{"formula": "TaSSe", "case": "two-dimensional (2D) nanosheet", "xc": "MS2", "density of states within about 0.2 eV of the Fermi level [states/eV per atom]": 0.798}
{"formula": "Ti₂GeSi", "sg": "P4/mmm, no. 123", "case": "at 8 GPa", "xc": "DFT (LDA)", "density of states within about 0.2 eV of the Fermi level [states/eV per atom]": 0.558, "mean Fermi velocity [10⁵ m/s]": 4.511}
{"formula": "MnPtTe₂", "sg": "Pmma, no. 51", "case": "+1% uniaxial strain along [100]", "xc": "DFT-r2SCAN", "remark": "doubtful: it relaxed to a cell whose proportions differ from the given one's by over 8%", "density of states within about 0.2 eV of the Fermi level [states/eV per atom]": 0.544, "spin polarisation near the Fermi level [%]": -6.40, "largest spin moment on one atom [μB]": 4.248, "energy relative to the unstrained cell [meV/atom]": 0.085, "uniaxial stress, positive in tension [GPa]": 0.188}
{"formula": "LaIrP", "sg": "I4₁md, no. 109", "case": "-0.75% biaxial strain in the (110) plane", "xc": "DFT-PBEsol", "density of states within about 0.2 eV of the Fermi level [states/eV per atom]": 0.635, "energy relative to the unstrained cell [meV/atom]": 1.691, "mean in-plane stress, positive in tension [GPa]": -1.734}
{"formula": "B27 TiSi", "case": "+1.2% biaxial strain in the (100) plane", "xc": "DFT-PBEsol", "density of states within about 0.2 eV of the Fermi level [states/eV per atom]": 0.320}
{"formula": "PtAuSn₂", "sg": "P3̄m1, no. 164", "xc": "PBEsol+SOC", "density of states within about 0.2 eV of the Fermi level [states/eV per atom]": 0.490, "mean Fermi velocity [10⁵ m/s]": 6.932}
{"formula": "Pb2ZnReO6", "sg": "Fm-3m", "case": "on the lattice of Ba2ZnReO6", "xc": "DFT-PBEsol", "density of states within about 0.2 eV of the Fermi level [states/eV per atom]": 0.393, "largest spin moment on one atom [μB]": 0.000}
{"formula": "IrNiSi", "sg": "F4̄3m, no. 216", "xc": "DFT-PBE", "density of states within about 0.2 eV of the Fermi level [states/eV per atom]": 0.879, "mean Fermi velocity [10⁵ m/s]": 3.429}
{"formula": "Ti₃MoCN", "sg": "Imm2, no. 44", "case": "+1.5% uniaxial strain along [010]", "xc": "DFT-PBE", "density of states within about 0.2 eV of the Fermi level [states/eV per atom]": 0.480, "energy relative to the unstrained cell [meV/atom]": 2.682, "uniaxial stress, positive in tension [GPa]": 4.569}
{"formula": "cubic BaNbO₃", "case": "+4.5% shear strain between [110] and [001]", "xc": "PW91", "density of states within about 0.2 eV of the Fermi level [states/eV per atom]": 0.251}
{"formula": "Ti", "sg": "Im3̄m, no. 229", "xc": "optB86b-vdW", "density of states within about 0.2 eV of the Fermi level [states/eV per atom]": 2.202, "mean Fermi velocity [10⁵ m/s]": 3.065}
{"formula": "PbGe7", "sg": "P3m1", "xc": "revTPSS", "density of states within about 0.2 eV of the Fermi level [states/eV per atom]": 0.140}
{"formula": "FeCoNi₆", "sg": "P4/mmm, no. 123", "xc": "PW91", "density of states within about 0.2 eV of the Fermi level [states/eV per atom]": 1.264, "spin polarisation near the Fermi level [%]": -75.54, "largest spin moment on one atom [μB]": 2.816}
{"formula": "Pb₃Si", "sg": "R3m, no. 160", "xc": "DFT-PBE", "density of states within about 0.2 eV of the Fermi level [states/eV per atom]": 0.297}
{"formula": "PtSi", "sg": "P63mc", "xc": "DFT-PBE", "density of states within about 0.2 eV of the Fermi level [states/eV per atom]": 0.319, "mean Fermi velocity [10⁵ m/s]": 9.350}
{"formula": "Ca₂CuO₃", "sg": "Immm, no. 71", "xc": "DFT-PBE", "density of states within about 0.2 eV of the Fermi level [states/eV per atom]": 0.122}
{"formula": "HfZr₃Si₂Ge₂", "sg": "Pm, no. 6", "xc": "optB86b-vdW", "density of states within about 0.2 eV of the Fermi level [states/eV per atom]": 0.227}
{"formula": "WN", "sg": "P63mc", "case": "+4.5% biaxial strain in the (0001) plane, other dimensions held", "xc": "DFT (LDA)", "density of states within about 0.2 eV of the Fermi level [states/eV per atom]": 0.766, "mean Fermi velocity [10⁵ m/s]": 3.473}
{"formula": "ReSSe", "case": "two-dimensional (2D) nanosheet", "xc": "DFT-PBEsol", "density of states within about 0.2 eV of the Fermi level [states/eV per atom]": 0.552, "mean in-plane Young's modulus of the sheet [N/m]": 125.3}
{"formula": "Ti₄AlC₂Bi", "sg": "P6̄m2, no. 187", "xc": "DFT-r2SCAN", "density of states within about 0.2 eV of the Fermi level [states/eV per atom]": 0.413}
{"formula": "V2SSe3", "sg": "P3m1", "xc": "DFT-PBE", "density of states within about 0.2 eV of the Fermi level [states/eV per atom]": 0.344, "spin polarisation near the Fermi level [%]": -29.75, "largest spin moment on one atom [μB]": 1.199}
{"formula": "PtMoS₄", "sg": "P2/m, no. 10", "case": "at 2 GPa", "xc": "r²SCAN+rVV10", "density of states within about 0.2 eV of the Fermi level [states/eV per atom]": 0.530}
{"formula": "WPF", "sg": "P-6m2", "case": "at 1 GPa", "xc": "DFT (LDA)", "density of states within about 0.2 eV of the Fermi level [states/eV per atom]": 0.875}
{"formula": "Hf3Cu", "sg": "Pm-3m", "xc": "DFT-r2SCAN", "density of states within about 0.2 eV of the Fermi level [states/eV per atom]": 1.332, "mean Fermi velocity [10⁵ m/s]": 2.325}
{"formula": "Mo4Ag", "sg": "Fmmm", "xc": "DFT-PBE", "density of states within about 0.2 eV of the Fermi level [states/eV per atom]": 0.653}
{"formula": "TiVGe₄", "sg": "F222, no. 22", "case": "+2% uniaxial strain along [010]", "xc": "DFT-PBEsol", "density of states within about 0.2 eV of the Fermi level [states/eV per atom]": 0.462, "energy relative to the unstrained cell [meV/atom]": 4.278, "uniaxial stress, positive in tension [GPa]": 4.566}
{"formula": "TiVC₂", "sg": "P4/mmm, no. 123", "case": "on the lattice of TiNbC2", "xc": "DFT-PBE", "density of states within about 0.2 eV of the Fermi level [states/eV per atom]": 0.519, "mean Fermi velocity [10⁵ m/s]": 3.710, "Drude plasma energy (mean over directions) [eV]": 4.468, "Drude plasma energy (in the basal plane) [eV]": 4.164, "Drude plasma energy (along c) [eV]": 5.021, "resistivity times mean free path, ρλ (mean over directions) [10⁻¹⁶ Ω m²]": 10.21}
{"formula": "Co₂Cu₂AlGaAs₂", "sg": "Pm, no. 6", "case": "+2.4% biaxial strain in the (100) plane, other dimensions held", "xc": "DFT-r2SCAN", "density of states within about 0.2 eV of the Fermi level [states/eV per atom]": 0.403}
{"formula": "Fe2AsI", "case": "sheet, +0.5% uniaxial strain in its plane, at right angles to a shortest lattice vector", "xc": "rVV10", "density of states within about 0.2 eV of the Fermi level [states/eV per atom]": 0.669, "spin polarisation near the Fermi level [%]": 3.41, "largest spin moment on one atom [μB]": 2.433}
{"formula": "Hf₂Zr₂C₃N", "sg": "R3̄m, no. 166", "case": "+1% biaxial strain in the (0001) plane", "xc": "DFT-r2SCAN", "density of states within about 0.2 eV of the Fermi level [states/eV per atom]": 0.134, "energy relative to the unstrained cell [meV/atom]": 4.159, "mean in-plane stress, positive in tension [GPa]": 5.383}
{"formula": "hcp Ru", "xc": "DFT-PBE", "density of states within about 0.2 eV of the Fermi level [states/eV per atom]": 0.798, "mean Fermi velocity [10⁵ m/s]": 6.562}
{"formula": "Ni₇Au", "sg": "P4/mmm, no. 123", "case": "-4.5% biaxial strain in the (001) plane, other dimensions held", "xc": "DFT-PBE", "density of states within about 0.2 eV of the Fermi level [states/eV per atom]": 1.640, "spin polarisation near the Fermi level [%]": -77.49, "largest spin moment on one atom [μB]": 0.622, "energy relative to the unstrained cell [meV/atom]": 68.17, "mean in-plane stress, positive in tension [GPa]": -23.09}